Simulation summary

- Ni7(TeO3)6Cl2 [R-3]: r²SCAN+U shifted to the HSE06 gap ordinary refractive index at 589 nm 2.04, c-axis refractive index at 589 nm 2.08
- K<sub>2</sub>SrOsO<sub>5</sub> [Immm]: r²SCAN shifted to the HSE06 gap index of refraction along a at a wavelength of 589 nm 3.81, RI at 589 nm (along b) 2.50, c-axis refractive index at 589 nm 2.20
- NiMn<sub>2</sub>Cl<sub>6</sub> [C2/m]: r²SCAN+U+rVV10 shifted to the HSE06 gap RI at 589 nm (vibration direction 30° from a) 1.83, RI at 589 nm (along b) 1.89, refractive index at 44° from [001] at a wavelength of 589 nm 1.89
- RbKPb<sub>2</sub>As<sub>2</sub> [P3m1]: r²SCAN shifted to the HSE06 gap with spin–orbit coupling ordinary refractive index at 589 nm 3.90, c-axis refractive index at 589 nm 2.82